Calculated properties

crystal & system & theory & remark & kinetic barrier to reach the tetragonal polymorph [meV per formula unit] \\
\hline
polar orthorhombic (Pca21) ZrO2 with Ba on 3.12% of the cation sites and compensating vacancies on 1.56% of the O sites & (111) film at 0% biaxial strain, one quasi-random Zr31BaO63 cell, uniform polarization reversal through the tetragonal structure & r2SCAN+rVV10 & not checked against measurements; the reversed state isn't stable & 36.8 \\